DFT results

When Cd4ZnTe5 in #160 is calculated with r2SCAN+rVV10, the hydrogenic donor ionization energy ED is 12.4 meV, the effective Bohr radius of a hydrogenic donor is 54.8 Å and the static relative permittivity εr screening a point charge is 10.6.